[MS-B86bl] (110)-oriented tetragonal SnAuMg2 surface [P4/mmm, no. 123], film thickness 11.5 Å (remark: doubtful: it includes the strain energy of another functional's geometry): surface formation energy = 0.75 J m-2